## Si(100)(2×1) with two F atoms per dimer (one on each Si), etch step (*Ge)2(*SiF)SiF + HF(g) → (*Ge)(*SiF)SiF2 + *GeH (HF breaking the Si-Ge back bond; Ge in place of two of the site's Si neighbours), 1.18 nm² cell
transition-state theory on RPBE//r²SCAN+rVV10 results
remark: r2SCAN+rVV10 missed its lab check on barriers
log base 10 of the number of barrier crossings per second per open site from the gas at 25 °C and 1 Torr: -20.9
log base 10 of the number of barrier crossings per second per open site from the gas at 250 °C and 1 Torr: -10.7
log base 10 of the number of barrier crossings per second per open site from the gas at 600 °C and 1 Torr: -5.2

## α-cristobalite SiO2(101) with 4.9 single silanols per nm², reaction Zr-O-H* + HfCl4 → Zr-O-HfCl3* + HCl (next cycle's ligand exchange; following O-H* + ZrCl4 → O-ZrCl3* + HCl and then O-ZrCl3* + H2O → O-ZrCl2(OH)* + HCl and then O-ZrCl2(OH)* + H2O → O-ZrCl(OH)2* + HCl and then O-ZrCl(OH)2* + H2O → O-Zr(OH)3* + HCl; the grafted Zr is bonded to one O and one OH of the surface), 1.63 nm² cell
transition-state theory on rev-vdW-DF2//r²SCAN+rVV10 results
remark: r2SCAN+rVV10 missed its lab check on barriers; a lower path may exist; the products lie above the transition state
decadic logarithm of the rate per available site in 1/s, from the gas phase over the barrier, at 1 Torr and 400 °C: 4.0
log10 k_ads→TS (k in s⁻¹) at 100 °C: -1.0
log10 k_ads→TS (k in s⁻¹) at 200 °C: 2.0
log10 k_ads→TS (k in s⁻¹) at 300 °C: 3.9
log10 k_ads→TS (k in s⁻¹) at 400 °C: 5.3

## H-covered Si0.5Ge0.5(100) surface (2×1, 1 H on each dimer atom), etch step (*Ge)2(*GeH)Si(OH) + H2O(g) → (*Ge)(*GeH)Si(OH)2 + *GeH (H2O breaking the Si-Ge back bond), at the Si that starts bonded to O at 1.66, Ge at 2.39, Ge at 2.39 and Ge at 2.46 Å, whose 2.39 Å bond breaks, 1.22 nm² cell
transition-state theory on RPBE//r²SCAN+rVV10 results
remark: r2SCAN+rVV10 missed its lab check on barriers; one random arrangement of the alloy
log base 10 of the number of barrier crossings per second per open site from the gas at 25 °C and 1 Torr: -21.2
log base 10 of the number of barrier crossings per second per open site from the gas at 250 °C and 1 Torr: -11.2
log base 10 of the number of barrier crossings per second per open site from the gas at 600 °C and 1 Torr: -5.8
log10 of the elementary-step rate constant in s⁻¹ from the adsorbed state at T = 25 °C: -13.3

## clean Ge(001)-(2×1), reaction Ge2H6(g) → Ge2H5* + H* (dissociative adsorption) at the two atoms of one dimer (bare Ge and bare Ge), 2.56 nm² cell
transition-state theory on r²SCAN+rVV10 results
remark: this method missed its lab check on barriers
decadic logarithm of the rate per available site in 1/s, from the gas phase over the barrier, at 1 Torr and 300 °C: 1.5
decadic logarithm of the rate per available site in 1/s, from the gas phase over the barrier, at 1 Torr and 400 °C: 1.5
decadic logarithm of the rate per available site in 1/s, from the gas phase over the barrier, at 1 Torr and 500 °C: 1.5
log10 k_ads→TS (k in s⁻¹) at 300 °C: 7.6
log10 k_ads→TS (k in s⁻¹) at 400 °C: 8.3
log10 k_ads→TS (k in s⁻¹) at 500 °C: 8.8